conversion of adsorbed HCOOH to adsorbed COOH plus adsorbed hydrogen on Ru(0001) covered beforehand by 2.9 TMM per nm², 1.02 nm² cell, tmm: trimethylenemethane by optB88-vdW//rev-vdW-DF2 (remark: the same calculation in rev-vdW-DF2 missed its lab check on clean surfaces' barriers; the barrier may be far too high, as the top wasn't joined to the reactant; no saddle, as the path falls straight to the products) -> energy of the proposed path's top above the adsorbed reactant 0.60 eV, energy of the proposed path's top above the separately adsorbed products 1.01 eV
reaction AlH3(N(CH3)3)* → AlH3* + N(CH3)3* on Al/Co-terminated CoAl(110) precovered with 3.3 PF3 per nm², 0.91 nm² surface supercell by optB88-vdW//rev-vdW-DF2 (remark: the same calculation in rev-vdW-DF2 missed its lab check on clean surfaces' barriers; no saddle, and the path may rise further) -> energy of the proposed path's top above the adsorbed reactant 1.07 eV, energy of the proposed path's top relative to the gas-phase reactant -2.30 eV
elementary step HCOOH* → CHOH* + O* on CO-covered Mo(110) with 7.1 preadsorbed CO per nm², 1.12 nm² surface supercell by rev-vdW-DF2 (remark: this method missed its lab check on clean surfaces' barriers; the barrier may be far too high, as the top wasn't joined to the reactant; no saddle, as the path falls straight to the products) -> energy of the proposed path's top above the adsorbed reactant 0.31 eV, energy of the proposed path's top above the separately adsorbed products 1.32 eV